Computed values

formula, symmetry, system, method, specific surface energy [J m-2]
KBa12Sr3Ir8Ta8O48, F-43m, (111) surface, r2SCAN, 1.5
tetragonal AuPd2Zr6, I4/mmm, (109) slab, r2SCAN, 1.6
tetragonal Pt12Ge5, I4/m, (110) slab, r2SCAN, 1.1
hexagonal AlCuY, P-62m, (10-10) slab, r2SCAN, 1.5
monoclinic Ga4Hf12Y6N9, C2/m, (001) slab, r2SCAN, 2.0
orthorhombic Mo2HfN4, Pnnm, (110) slab, r2SCAN, 2.3
monoclinic Ag3Ca2SbO6, C2/m, (100) slab, r2SCAN, 0.8
monoclinic Ta3Y8PbO21, C2, (100) slab, r2SCAN, 1.6